With r²SCAN+rVV10, we obtain for tetragonal CsIn2Sb2 (space group I4/mmm) a volume of 36.9 A^3/atom.